{"formula": "Ru(EtCp)2 adsorbed on hydroxylated monoclinic HfO2(-111), with 2.3 terminal OH, 2.3 bridging OH and 2.3 H2O per nm²", "case": "molecular adsorption, coverage 0.76 nm⁻²", "xc": "r²SCAN+rVV10", "nearest nonbonded approach of adsorbate C to surface Hf [Å]": 3.37}